Computed values

monoclinic InB5P3As3 (space group Cm), Te substituting for As (next to 3 B and 1 In), 1 in 9
functional: r2SCAN
DOS within ~0.4 eV of EF: 0.173 states/eV per atom

orthorhombic Pt2CuAl (space group Pmmm), neutral Cu monovacancy, 32-atom cell
functional: HSE03
DOS within ~0.4 eV of EF: 0.226 states/eV per atom

RhAl5 (space group I4/mcm)
functional: LDA
DOS within ~0.4 eV of EF: 0.338 states/eV per atom

tetragonal La2PdZn4Ga3 (space group P-4m2)
functional: rev-vdW-DF2
DOS within ~0.4 eV of EF: 0.444 states/eV per atom